compound; case; functional; remark; Hirshfeld charge of the reacting Si in the TS [e]; Hirshfeld charge of the reacting Cl in the TS [e]
amorphous Si3N4 with 4.3 F and 4.3 NH per nm²; etch step (*N)3SiF + Cl(g) → (*N)2SiClF + *N• (Cl• breaking the Si-N back bond, from the Si side), at a site with one Si that starts bonded to F at 1.58, N at 1.73, N at 1.77 and N at 1.80 Å, whose 1.80 Å bond breaks, 1.16 nm² cell; r²SCAN+rVV10; "one patch of a glass that a learned potential made; one site of one small amorphous model; the surface is metastable, as it has a lower form"; 0.48; -0.13